First-principles data

With r²SCAN+rVV10, we obtain for a substrate-free MoS2 monolayer with sulfur vacancies on 1/16 of its top-face S sites and adsorbed AlCl3 (coverage 0.72 per nm², intact) a shortest bond from adsorbate Al to surface S of 2.50 Å and a largest change in Al-Cl bond length on adsorption of 0.040 Å.